Simulation summary

Si dangling bond with three N back-bonds plus an added Br atom near the interface between SiO2 and Si3N4, z = 6.8 Å into amorphous Si3N4, with z = 0 at interface 1 by r2SCAN (remark: one site in one model; one charge is only metastable; the glass itself may hold the carrier; a lower structure may be missing; the same calculation in HSE06 missed its lab check) → +1/0 trap level above the valence band edge of amorphous Si3N4 -0.08 eV